{"compound": "Si3H8* → SiH3SiHSiH3* + H* on Co/Si-terminated CoSi(100) with 3.4 preadsorbed CH2CHCH2 per nm²", "system": "1.17 nm² cell", "method": "rev-vdW-DF2", "remark": "this method missed its lab check on clean surfaces' barriers; the layer rearranges into a higher form than its reference, and a lower one may exist; the clean surface's value is doubtful", "energy of the transition state less that on the clean surface, both relative to the gas [eV]": 1.95}